Computed values

According to r2SCAN, La2ZnPtO6 (P21/c) has a dimensionless Fröhlich hole–LO-phonon coupling strength of 3.0 and an electron Fröhlich coupling constant of 2.3.

At the r2SCAN level, zircon-type praseodymium vanadate shows a dimensionless Fröhlich hole–LO-phonon coupling strength of 6.3 and an electron Fröhlich coupling constant of 2.7.

According to r2SCAN, tetragonal Cd3ZnTe4 (I-42m) has a dimensionless Fröhlich hole–LO-phonon coupling strength of 0.64 and an electron Fröhlich coupling constant of 0.29.

At the r2SCAN level, double perovskite Sr2ScSbO6 (P2_1/c) shows a dimensionless Fröhlich hole–LO-phonon coupling strength of 5.2 and an electron Fröhlich coupling constant of 2.4.

At the r2SCAN level, cubic Al4SbAs3 (P-43m) shows a dimensionless Fröhlich hole–LO-phonon coupling strength of 0.24 and an electron Fröhlich coupling constant of 0.15.

According to r2SCAN, luzonite-type InGa3P4 (P-43m) has a dimensionless Fröhlich hole–LO-phonon coupling strength of 0.25 and an electron Fröhlich coupling constant of 0.14.

At the r2SCAN level, monoclinic Ga2S3 (Cc) shows a dimensionless Fröhlich hole–LO-phonon coupling strength of 2.0 and an electron Fröhlich coupling constant of 0.83.

At the r2SCAN level, orthorhombic BaSi6ON8 (Imm2) shows a dimensionless Fröhlich hole–LO-phonon coupling strength of 4.5 and an electron Fröhlich coupling constant of 3.0.

According to r2SCAN, monoclinic niobium(IV) oxide (P2_1/c) has a dimensionless Fröhlich hole–LO-phonon coupling strength of 1.4 and an electron Fröhlich coupling constant of 0.72.

At the r2SCAN level, CuMg2InS4 (I-42m) shows a dimensionless Fröhlich hole–LO-phonon coupling strength of 1.6 and an electron Fröhlich coupling constant of 0.51.

According to r2SCAN, LiNbO3-type zinc tin trioxide (R3c) has a dimensionless Fröhlich hole–LO-phonon coupling strength of 4.6 and an electron Fröhlich coupling constant of 1.2.

According to r2SCAN, monoclinic Li2SrNiH6 (C2/m) has a dimensionless Fröhlich hole–LO-phonon coupling strength of 2.3 and an electron Fröhlich coupling constant of 2.5.

According to r2SCAN, cubic MgZn3S4 (P-43m) has a dimensionless Fröhlich hole–LO-phonon coupling strength of 1.3 and an electron Fröhlich coupling constant of 0.62.

At the r2SCAN level, kyawthuite (bismuth antimonate) (C2/c) shows a dimensionless Fröhlich hole–LO-phonon coupling strength of 4.3 and an electron Fröhlich coupling constant of 2.4.

At the r2SCAN level, monoclinic Ag2CdSnSe2S2 (C2) shows a dimensionless Fröhlich hole–LO-phonon coupling strength of 0.67 and an electron Fröhlich coupling constant of 0.25.

At the r2SCAN level, rhombohedral GaAl3O6 (R-3) shows a dimensionless Fröhlich hole–LO-phonon coupling strength of 5.0 and an electron Fröhlich coupling constant of 1.6.